Calculated properties

Y8RuZn2 (C2/m, no. 12); r²SCAN; asymptotic Curie temperature: 57 K
baddeleyite-type HfO2, O–W defect pair (O(i)–W(Hf)); HSE06 (remark: W_Hf–O_i(+2) is lower with its parts further apart); transition level (4+/2+) above Ev: 0.61 eV; transition level (4+/2+) below Ec: 5.11 eV
CuAlOSe (P4/nmm, no. 129); r2SCAN + SOC (remark: The undoped crystal's own electrons and holes change the coefficient by 10 μV/K or more up to 10²¹ per cm³ at 300 K, up to 10²¹ at 600 K and up to 10²¹ at 900 K, and the second set's often at heavier doping and lower temperature too. Those values hang on the overlap, and on giving electrons and holes the same relaxation time. r2SCAN can close a real gap. HSE06 gives these bands no gap); S_undoped(300 K) with DOS scattering: 7 μV K⁻¹
YMg2Pt (Cmcm, no. 63); r²SCAN; Pt-site Vzz: -13.3 ×10²¹ V/m²; Pt quadrupolar asymmetry parameter ηQ: 0.99
CsCl-type SmRh; r²SCAN; E_hull: 8 meV per atom
IO2F (P212121, no. 19); r2SCAN+rVV10; I RMS displacement per axis at 298 K: 0.091 Å; O RMS displacement per axis at 298 K: 0.116 Å; F RMS displacement per axis at 298 K: 0.135 Å
open-framework Si (Si24) (Cmcm), As on Si's site, site 8f at 0 0.24 0.05, in the growth that favours it most; r2SCAN with HSE06 band edges (remark: further charges may be stable); charge-state +1 formation energy (EF at the VB maximum): 0.07 eV; charge-state 0 formation energy (EF at the VB maximum): 1.07 eV
TaMoMn4 (F-43m, no. 216); r2SCAN + SOC; orbital magnetic moment of manganese with spins along the b axis: 0.004 μ_B; orbital magnetic moment of manganese with spins along c: 0.001 μ_B
Tl3Nd2NpS6 (C2/m); r2SCAN+rVV10; Np spin moment magnitude (with SOC, without 4f moments): 3.45 μ_B
RhPd14Cu (Amm2, no. 38); r2SCAN + SOC; orbital magnetic moment of rhodium with spins along the b axis: 0.111 μ_B; orbital magnetic moment of rhodium with spins along the a axis: 0.131 μ_B; orbital magnetic moment of copper with spins along the a axis: 0.005 μ_B
Ga2AlSb3 (I-4m2), Ga vacancy; HSE06; triple acceptor level (2−/3−) above Ev: 0.79 eV; triple acceptor level (2−/3−) below Ec: 0.39 eV
YMg4Co (Pmma, no. 51); r²SCAN; Curie temperature: 205 K; mean-field critical temperature: 271 K; asymptotic Curie temperature: 271 K